Task: estimate the HSE06 result for interstitial N in 2H-MoS2 (P63/mmc) (remark: a lower state may be missing; this method missed its lab check).
Answer: highest stable charge 0.00 e and lowest stable charge -1 e

Q: What does r2SCAN give for a Ga dangling bond (backed by three As) with added OH near the interface of Al2O3 on In0.5Ga0.5As(110) (depth 0.8 Å in In₀.₅Ga₀.₅As, interface 2 = lower (110) In₀.₅Ga₀.₅As face meeting Al₂O₃) (remark: one site in one model; the site was built around H, so may be tight; a lower structure may be missing; the passivant also bonds to other atoms; includes a wider rearrangement of the stack; not checked against measurements)?
A: The passivation reaction energy (negative if exothermic) exchanging atoms with O2 molecules and H2 molecules (Fermi level at mid-gap of In0.5Ga0.5As) is -4.12 eV and the passivation reaction energy (negative if exothermic) from H2O, releasing 1/2 H2 (Fermi level at mid-gap of In0.5Ga0.5As) is -1.64 eV.

Task: estimate the r²SCAN+rVV10 result for N,N-dimethylaniline adsorbed on methyl-terminated amorphous SiO₂ with residual OH (2.8 Si-CH₃ and 1.4 OH per nm²), a model of SiOCH (supercell area of 1.45 nm²) (remark: one patch of a glass that a learned potential made; the slab may have a lower form).
Answer: change in the cell's dipole moment on adsorption (positive if its positive end points outward) 0.24 e Å, zero-point correction to the adsorption energy 0.05 eV and harmonic entropy of adsorption (250 °C, 1 bar) -195 J/(mol K)

Q: What does r2SCAN give for a defect of charge +2 consisting of holes self-trapped as a peroxide in an amorphous oxide of indium, gallium and zinc in the atomic ratio 2:1:1 (on atoms up to a few Å from a valence-band-edge O atom initially bound to Zn at 1.92 Å and to In at 2.06 and 2.13 Å, Fermi energy at the conduction band edge, with respect to the perfect film) (remark: a learned potential made the glass; not checked against measurements, and a related check on crystals missed; one site in one model)?
A: The formation energy (charge +2) is 2.43 eV.

Task: estimate the B3LYP-D4/C-PCM with no outer waters result for [Sb(C₂H₆O₇P₂)(OH)(H₂O)]⁰(aq) (seesaw, singlet, ligand bound by 2 phosphoryl O, protonated at alcohol O and phosphoryl O ×2; ligand, in any protonation state: 1-hydroxyethane-1,1-diphosphonate).
Answer: shortest bond length from Sb to the ligand's phosphoryl O 2.065 Å, longest bond length from Sb to the ligand's phosphoryl O 2.122 Å, bond length from Sb to hydroxide 2.021 Å and bond length from Sb to water 2.433 Å

Q: What does ωB97M-V//ωB97X-D3(BJ) give for the gas-phase oxidative addition Ir(hfac)(CO) + NH3 → IrH(hfac)(NH2)(CO) (hfac: hexafluoroacetylacetonate)?
A: The Eckart tunneling factor at the highest transition state (100 °C) is 1, the Eckart tunneling factor at the highest transition state (200 °C) is 1, the Eckart tunneling factor at the highest transition state (300 °C) is 1 and the Eckart tunneling factor at the highest transition state (400 °C) is 1.

Task: estimate the HSE06 result for an O vacancy holding two H (charge +1; as two H on metals; the missing O was bonded to 3 In and 1 Zn; nearest metals Zn at 1.7 Å, In at 2.3 Å, In at 2.3 Å, In at 2.5 Å and Zn at 3.0 Å) in a-InGaZnO₄ (remark: not checked against measurements; a learned potential made the glass; the structure isn't a minimum in HSE06).
Answer: energy relative to the mean of the two neighbouring charge states (positive if this form is never stable) 2.37 eV

Q: What does rev-vdW-DF2 give for Ta₆Zn₇ (R3̄m)?
A: The highest phonon frequency, without LO-TO splitting is 301 cm-1, the zero-point energy is 0.028 eV/atom and the vibrational entropy at 298 K per mole of formula units is 453.7 J/(mol K).